First-principles data

rhombohedral WS2, 2D sheet, thickness of 5 layers by DFT-PBE (remark: doubtful) → CBM depth below vacuum 3.89 eV
S1 Se1 W1, neutral W vacancy (V_W) in a sheet, 36-atom simulation cell by DFT (LDA) (remark: doubtful) → CBM depth below vacuum 5.06 eV
Nb1 O5 Ta1 [No. 31], (100) slab, 9.6 Å thin film by DFT-PBE → CBM depth below vacuum 4.08 eV
As2 Ga3 P1 [No. 44], (010) slab, 5.9 Å thin film by DFT-PBEsol → CBM depth below vacuum 4.93 eV
GaAl3As3Bi [R3m], (11-20) surface, 4.1 Å film by DFT-HSE06 → CBM depth below vacuum 3.38 eV
Mg1 S3 Zn2 [No. 8], (010) slab, 11.5 Å thin film by DFT-PBE → CBM depth below vacuum 3.17 eV
Hf1 S4 Zr1 [No. 10], 2D sheet, 1-layer-thick film by DFT-PBEsol → CBM depth below vacuum 5.35 eV
Ga5P3As2 [I-4m2], (100) surface, 7.9 Å film by PBE+D4 → CBM depth below vacuum 4.03 eV
Al1 As5 Ga4 [No. 44], (100) slab, 4.0 Å thin film by DFT-r2SCAN → CBM depth below vacuum 3.57 eV
rock-salt KF, (001) slab, 5.3 Å thin film by DFT-HSE06 → CBM depth below vacuum 0.86 eV
orthorhombic perovskite CaMnO3, (100) slab, 8.0 Å thin film by DFT-PBE (remark: not the ground state) → CBM depth below vacuum 5.27 eV
BaZrGe2 [Pmn21], (100) surface, 3.9 Å film by DFT (LDA) → CBM depth below vacuum 2.84 eV
Pb4 S1 Se2 Te1 [No. 8], 2D sheet, thickness of 2 layers by HSE06@PBE (remark: doubtful) → CBM depth below vacuum 3.36 eV
alpha-SnO, 2D sheet, thickness of 3 layers by DFT (LDA) → CBM depth below vacuum 4.04 eV; vs observed: SnO (P4/nmm): electron affinity 3.8 eV (printed film about 4 nm thick, UPS)
Se2 Sn1 Sr1 [No. 166], (11-20) slab, 8.8 Å thin film by LAK → CBM depth below vacuum 2.34 eV
wurtzite InN [P63mc], (11-20) surface, 5.3 Å film by PW91 → CBM depth below vacuum 4.83 eV; vs observed: InN (P63mc): electron affinity 5.8 eV (approximate value)